Simulation summary

the reaction Ru(Me-amd)2(CO)2* → Ru(Me-amd)2(CO)* + CO* on Ru(10-15) precovered with 10.6 B per nm², 1.69 nm² cell, Me-amd: N,N'-dimethylacetamidinate by RPBE//rev-vdW-DF2 (remark: the barrier may be far too high, as the path may not begin at the reactant's lowest pose; the saddle has no imaginary mode on a rigid slab; the surface itself rearranges; the search may have missed a lower arrangement of the layer; it binds differently on the clean surface) → ΔΔE_TS (covered − clean, each vs. gas phase) 1.14 eV